Computed values

| Formula | Space group | System | Theory | Remark | Result |
|---|---|---|---|---|---|
| Mn₂₃C₆ | Fm-3m | Cu_{Mn} defect (12-fold site), 1/23 substitution | r2SCAN meta-GGA | doubtful | lattice parameter a 10.44 Å; average distance from the impurity site to the 12 nearest atoms 2.488 Å; change in average atomic volume -2.181 % |
| epsilon-indium sulfide | - | Si_{In} defect, 1/12 substitution | r2SCAN meta-GGA | - | lattice parameter a 6.551 Å; unit-cell parameter c 17.73 Å; average distance from the impurity site to the 6 nearest atoms 2.433 Å; change in average atomic volume -1.514 % |
| Rb₂TiSb₂ | Ibam | - | HSE06 hybrid DFT | - | lattice parameter a 7.867 Å; unit-cell parameter b 14.94 Å; unit-cell parameter c 6.995 Å; ρ_calc 3.735 g/cm3; nearest-neighbor distance averaged over all atoms 3.115 Å; mean bond length at the Ti site for 4-fold coordination 2.679 Å |
| MgLa₅Sc₂ | I4mm | - | DFT (PBEsol) | - | lattice parameter a 6.965 Å; unit-cell parameter c 9.887 Å |
| CaLa₂CoO₆ | R-3 | Zr_{La} defect, 1/8 substitution | r2SCAN meta-GGA | - | lattice parameter a 5.718 Å; unit-cell parameter c 13.47 Å; average distance from the impurity site to the 6 nearest atoms 2.153 Å; change in average atomic volume -0.102 % |
| Ba₂ZnBi₂ | Cmc2₁ | - | r2SCAN meta-GGA | - | lattice parameter a 4.912 Å; unit-cell parameter b 18.38 Å; unit-cell parameter c 8.553 Å |
| Sr₉CaSi₆ | C2/m | Sc_{Sr} defect (4-fold site), 1/18 substitution | r2SCAN meta-GGA | - | lattice parameter a 11.17 Å; unit-cell parameter b 15.99 Å; unit-cell parameter c 7.893 Å; average distance from the impurity site to the 4 nearest atoms 3.038 Å; change in average atomic volume -2.288 % |
| Cu2ZnSnS4 | I-42m | Hf substituting for Sn, 12.5% Hf | HSE06 hybrid DFT | - | lattice parameter a 5.441 Å; unit-cell parameter c 10.92 Å; average distance from the impurity site to the 4 nearest atoms 2.409 Å; change in average atomic volume 0.091 % |
| NbCo₂ | P6₃/mmc | - | DFT (PBEsol) | - | lattice parameter a 4.704 Å; unit-cell parameter c 7.642 Å; ρ_calc 9.561 g/cm3; nearest-neighbor distance averaged over all atoms 2.472 Å; mean bond length at the Co site for 6-fold coordination 2.352 Å |
| W2N | P63/mmc | - | r2SCAN meta-GGA | - | lattice parameter a 2.852 Å; unit-cell parameter c 10.32 Å |
| Ta₄FeCu | P4/mcc | Al_{Fe} defect, 1/4 substitution | r2SCAN meta-GGA | - | lattice parameter a 6.235 Å; unit-cell parameter c 4.917 Å; average distance from the impurity site to the 10 nearest atoms 2.622 Å; change in average atomic volume 0.719 % |
| CaPbSn₂O₆ | Amm2 | Sc_{Ca} defect, doped with 25% scandium | r2SCAN meta-GGA | - | lattice parameter a 3.806 Å; unit-cell parameter b 7.774 Å; unit-cell parameter c 9.612 Å; average distance from the impurity site to the 8 nearest atoms 2.338 Å; change in average atomic volume 0.433 % |
| CsCdInP₂ | C2/m | - | HSE06 hybrid DFT | - | lattice parameter a 14.06 Å; unit-cell parameter b 4.355 Å; unit-cell parameter c 10.26 Å; ρ_calc 4.517 g/cm3; nearest-neighbor distance averaged over all atoms 2.794 Å; β (conventional cell) 98.99 ° |
| chalcopyrite copper indium sulfide | I-42d | Lu_{In} defect, 1/8 substitution | r2SCAN meta-GGA | - | lattice parameter a 5.526 Å; unit-cell parameter c 11.18 Å; average distance from the impurity site to the 4 nearest atoms 2.545 Å; change in average atomic volume 0.610 % |
| CaZn₄Ge₃ | P4/mmm | Ga_{Ge} defect (5-fold site), 1/12 substitution | r2SCAN meta-GGA | - | lattice parameter a 4.276 Å; unit-cell parameter c 8.123 Å; average distance from the impurity site to the 5 nearest atoms 2.478 Å; change in average atomic volume -0.254 % |
| Si₃C | P-6m2 | O_{C} defect, 1/8 substitution | r2SCAN meta-GGA | - | lattice parameter a 3.487 Å; unit-cell parameter c 11.89 Å; d_avg (doped site to nearest atom) 1.389 Å; change in average atomic volume 2.979 % |